{"compound": "Si2GeSn", "space_group": "R3m", "system": "(11-20) surface, 6.1 Å film, hydrogen-capped", "method": "DFT (PBEsol)", "theoretical band gap [eV]": 1.41}
{"compound": "wurtzite Si₀.₅Ge₀.₅", "method": "GLLB-SC", "theoretical band gap [eV]": 0.79, "observed": "Si0.5Ge0.5 (alloy, amorphous): optical gap 1.45 eV (film, hydrogenated a-Si,Ge:H, about 50 at.% Ge, glow discharge, Tauc plot)"}